We ran hybrid DFT (HSE06) on Cr incorporated on the vanadium sublattice (Cr_V) in Ti2VO6 (No. 21) (1-in-4 replacement) and found that its substitution energy is 2.3 eV.
We ran HSEsol on MgSc5Cu4Ni2 (Cm) (remark: doubtful: it includes the strain energy of another functional's geometry) and found that its ΔH_mix relative to MgSc5Cu6 (Immm) and MgSc5Ni6 (Immm) is 3.629 meV atom⁻¹.
When BeZnS2(1 1 0) (No. 31) (9.7 Å thick film) is calculated with hybrid DFT (HSE06), the theoretical direct band gap is 3.156 eV.
When AuCu4Ag2In2 (No. 12) is calculated with PET-OMat-S (machine-learned potential), the incompressibility is 98 GPa.
When AuInBi(10-10) (No. 186) (7.8 Å thick film) is calculated with hybrid DFT (HSE06), the theoretical bandgap is 0.0 eV.
We ran DFT (r2SCAN) on Mg4Au2In (R-3m) and found that its unit-cell parameter a is 4.663 Å and its lattice parameter c is 22.55 Å.
We ran DFT (r2SCAN) on BaAgSi(11-20) (No. 194) (10.9 Å thick film) and found that its surface formation energy is 0.8 J m-2.
We ran DFT (PBEsol) on Ag substituting for Au (6-fold site) in Au3Sb2 (P21/c) (1 in 18) and found that its D(E) averaged from about 0.4 eV below to about 0.4 eV above E_F is 0.378 states/eV per atom.